{"compound": "BaPb₂BrF₅", "space_group": "P4/nmm, no. 129", "method": "r²SCAN", "electrons per atom (filled shells, Ba 5p)": 5.9, "band centre from the valence band top (filled shells, Ba 5p) [eV]": -10.33, "electrons per atom (filled shells, Pb 6s)": 1.9, "band centre from the valence band top (filled shells, Pb 6s) [eV]": -5.11, "electrons per atom (filled shells, Pb 6p)": 0.8, "band centre from the valence band top (filled shells, Pb 6p) [eV]": -3.13}
{"compound": "C9H8ClCoN3O3", "space_group": "Cc", "method": "r2SCAN+rVV10", "electrons per atom (filled shells, Co 3d)": 7.2, "band centre from the valence band top (filled shells, Co 3d) [eV]": -1.92, "electrons per atom (filled shells, C 2p)": 2.4, "band centre from the valence band top (filled shells, C 2p) [eV]": -5.86, "electrons per atom (filled shells, O 2p)": 4.8, "band centre from the valence band top (filled shells, O 2p) [eV]": -4.96}
{"compound": "BaCaAg₂In₂", "space_group": "P3̄m1, no. 164", "method": "r²SCAN", "electrons per atom (filled shells, In 5p)": 2.9, "band centre from the Fermi level (filled shells, In 5p) [eV]": -1.56}
{"compound": "Fe₁₄ZnSi", "space_group": "P4/mmm, no. 123", "method": "r²SCAN", "electrons per atom (filled shells, Fe 3d)": 6.8, "band centre from the Fermi level (filled shells, Fe 3d) [eV]": -2.43, "electrons per atom (filled shells, Zn 3d)": 9.9, "band centre from the Fermi level (filled shells, Zn 3d) [eV]": -7.44, "electrons per atom (filled shells, Si 3p)": 3.3, "band centre from the Fermi level (filled shells, Si 3p) [eV]": -4.48}